optB88-vdW//r²SCAN+rVV10 gives the reaction [C4H10O3P]* + Ru(tmm)(CO)3 → [C4H10O3P]Ru(tmm)(CO)2* + CO (Ru(tmm)(CO)3 = tricarbonyl(trimethylenemethane)ruthenium) at a full inhibitor layer of butylphosphonic acid (bound by BuPO3H2 → PC4H10O3* + ½ H2; 5.6 per nm²), less one molecule per cell, on clean TiN(100) surface (supercell area of 1.78 nm²) (remark: not checked against measurements; from a constrained structure, not a true saddle) a transition-state energy (relative to the separated reactants) of 3.42 eV and an activation barrier (from the adsorbed state) of 4.11 eV. rev-vdW-DF2//r²SCAN+rVV10 predicts that the reaction HfCp2Cl2 → C10H9Cl2Hf* + H* (by C-H scission; HfCp2Cl2 = dichlorobis(cyclopentadienyl)hafnium) at a full inhibitor layer of (dimethylamino)trimethylsilane (bound by SiMe3(NMe2) → SiC5H14N* + ½ H2; 2.0 per nm²) on clean W(110) surface (supercell area of 1.48 nm²) (remark: not checked against measurements; the inhibitors move aside, over an unknown barrier; the top may be a constrained point on the way into the layer) has a transition-state energy (relative to the separated reactants) of 0.15 eV and a shift of the transition-state energy by the inhibitor (inhibited less uninhibited surface, each at its best site) of 2.02 eV. rev-vdW-DF2//r²SCAN+rVV10 predicts that the reaction Hf(NMe2)4 → C8H23HfN4* + H* (by C-H scission; Hf(NMe2)4 = tetrakis(dimethylamido)hafnium) at a full inhibitor layer of 1,3-dimethylimidazol-2-ylidene (bound by IMe → C5H7N2* + ½ H2; 3.8 per nm²), less one molecule per cell, on bare Ru(0001) (1.57 nm² cell) (remark: not checked against measurements) has a transition-state energy (relative to the separated reactants) of 0.53 eV, an activation barrier (from the adsorbed state) of 1.39 eV, a shift of the transition-state energy by the inhibitor (inhibited less uninhibited surface, each at its best site) of 3.37 eV and a reaction energy (from the separated reactants to the adsorbed products) of -0.38 eV. r²SCAN on r²SCAN+rVV10 geometries gives the reaction Si-CH3 + HF → Si-F + CH4 of one molecule with one Si-CH3 bond in porous low-k organosilicate glass (SiCOH) with two methyl groups per three Si atoms (simulated as Si27C18O45H54) (at one 1.84 Å bond picked for a low transition state, with the attacked Si bonded to O at 1.62, O at 1.62, O at 1.63 and C at 1.84 Å, and the leaving C to H at 1.09, H at 1.10, H at 1.10 and Si at 1.84 Å at angles of 110°, 111° and 111° to the bond) (remark: barely checked against measurements; the glass is a bond-switching model; probably about 0.2 eV too low, to judge by coupled cluster on molecules) a transition-state energy (relative to the free gas and the empty glass) of 1.36 eV and an activation barrier (from the molecule's lowest state beside the bond) of 1.72 eV. r²SCAN+rVV10 predicts that the reaction Ru(acac)2(CO)2 → Ru(acac)2(CO)* + CO (Ru(acac)2(CO)2 = bis(acetylacetonato)dicarbonylruthenium) at a full inhibitor layer of acetic acid (bound by AcOH + OH* → C2H3O2* + H2O; 3.4 per nm²) on a-SiO2 slab with 4.1 surface OH per nm² (supercell area of 1.45 nm²) (remark: not checked against measurements; an unconfirmed saddle; one patch of a glass that a learned potential made; the slab has a lower form) has a transition-state energy (relative to the separated reactants) of 1.20 eV and a shift of the transition-state energy by the inhibitor (inhibited less uninhibited surface, each at its best site) of 0.39 eV. optB88-vdW//r²SCAN+rVV10 predicts that the reaction N-H* + PCl3 → N-PCl2* + HCl on a-Si3N4 with 4.3 NH2/nm² and 4.3 NH/nm² (supercell area of 1.16 nm²) (remark: r2SCAN+rVV10 missed its lab check on barriers; its edge-sharing tetrahedra may be unusually reactive; one patch of a glass that a learned potential made; the slab has a lower form) has a transition-state energy (relative to the separated reactants) of -0.59 eV. ωB97M-V//r²SCAN+rVV10 predicts that the reaction O-[C6H15Si]* + MoO2Cl2 → O-MoOCl2(O[C6H15Si])* at a full inhibitor layer of butyl(dimethylamino)dimethylsilane (bound by SiMe2(nBu)(NMe2) + H* → SiC6H15* + C2H7N; 2.7 per nm²) on a-Al2O3 slab with 7.2 surface OH per nm² (supercell area of 1.11 nm²) (remark: not checked against measurements; a higher saddle may lie on the way; an unconfirmed saddle; one patch of a glass that a learned potential made; the slab has a lower form) has a transition-state energy (relative to the separated reactants) of 0.70 eV and an activation barrier (from the adsorbed state) of 1.20 eV. r²SCAN+rVV10 gives the reaction [C4H12NSi]* + Ru(EtCp)2 → EtCp* + [C4H12NSi]Ru(EtCp)* (Ru(EtCp)2 = bis(ethylcyclopentadienyl)ruthenium) at a full inhibitor layer of bis(dimethylamino)dimethylsilane (bound by SiMe2(NMe2)2 + H* → SiC4H12N* + C2H7N; 2.3 per nm²) on hydroxylated monoclinic ZrO2(-111), with 4.5 bridging OH per nm² (1.33 nm² cell) (remark: not checked against measurements; from a constrained structure, not a true saddle; the reference layer relaxed to a lower form) a transition-state energy (relative to the separated reactants) of 5.12 eV and an activation barrier (from the adsorbed state) of 5.71 eV.